Computed values

At the r2SCAN+U level, Mo2LaCaO6 (Pm, monoclinic) shows a conduction-band effective mass of 2.40 mₑ.
According to DFT-r2SCAN, CrPm6Si2S14 (P1, triclinic) has a conduction-band effective mass of 1.10 mₑ.
According to r2SCAN+U, Gd3UO7 (P-1) has an enthalpy of formation of -3.8 eV atom⁻¹.
At the r2SCAN+U level, Pu2ScCaO8 (P2, monoclinic) shows an oxygen 2p occupation number per atom of 4.7 and an occupied O 2p band center relative to the valence band maximum of -2.84 eV.
At the DFT-r2SCAN level, BaLaGa4 (Immm) shows a volume-normalised absorption cross-section of a small spherical particle in water over 400–700 nm of 15 μm²/μm³ and a volume-normalised absorption cross-section of a small spherical particle in water over 700–1350 nm of 7.1 μm²/μm³.
At the DFT-r2SCAN level, ScMgPd4Ga2 (R-3m) shows a Sc-site Vzz of 0.28 ×10²¹ V/m², a η of the EFG at Sc of 0.00, an absolute value of the nuclear quadrupole coupling constant of scandium of 1.51 MHz, a highest ν_NQR(Sc) of 0.323 MHz, a Mg-site Vzz of -0.14 ×10²¹ V/m² and a η of the EFG at Mg of 0.00.
According to DFT-r2SCAN, Ir8Nb (I4/mmm, tetragonal) has an ε″ (interband, 3 eV) of 27 and an ε″ (interband, 5 eV) of 8.2.
According to DFT-r2SCAN, ZnTiSc2C (P4/mmm, tetragonal) has a calculated band gap of 0.0 eV.
At the DFT-r2SCAN level, La2GdMg3Pt2Au (Amm2) shows a mean Bader atomic volume of lanthanum of 23.4 Å³, a mean Bader atomic volume of gadolinium of 19.6 Å³, a mean Bader atomic volume of magnesium of 8.2 Å³, a mean Bader atomic volume of platinum of 37.3 Å³ and a mean Bader atomic volume of gold of 44.2 Å³.
According to DFT-r2SCAN, NiTi3Hf3Sb2 (P-62m, hexagonal) has an enthalpy of formation of -0.5 eV atom⁻¹.
At the r2SCAN+rVV10 level, Ca3SnTe4 (Cmmm) shows an electron DOS mass mde of 0.67 mₑ, an effective conduction band density of states (300 K) of 1.4e+19 cm⁻³, an energy offset of the second conduction band from the first of 0.01 eV, a hole effective mass of 1.2 mₑ, a density of states effective mass of holes of 3.6 mₑ and a hole effective density of states (Nv) at room temperature of 1.7e+20 cm⁻³.
According to DFT-r2SCAN, Ga3InAu4Ca2 (P-4m2, tetragonal) (remark: metallic, and in good metals electrons carry most of the heat) has a Pugh's ratio B/G of 4.00, a longitudinal elastic wave velocity (vl) of 3.40 km/s, a transverse acoustic velocity of 1.47 km/s, an average sound speed v_avg of 1.66 km/s, a Debye characteristic temperature of 179 K and an amorphous limit of the lattice thermal conductivity of 0.46 W m-1 K-1.